Task: estimate the DFT (r2SCAN) result for a (0 1 0) slab of orthorhombic Pb₄SnSe₂Te₃ (Imm2, No. 44) (12.6 Å thick film).
Answer: ionization energy 4.53 eV